Calculated properties

orthorhombic Pr₂ZrS₅ in Pnma was studied in r2SCAN (remark: 4f levels left out), where its theoretical band gap equals 1.36 eV.
Within HSE06, NaY6Zr2N9 in P-6m2 is found to have a theoretical band gap of 1.44 eV.